According to DFT-PBE, Pb2ZrSnO6 (R3m) (+1.6% biaxial strain in the (0001) plane, other dimensions held) has a computed VBM–CBM gap of 3.0 eV.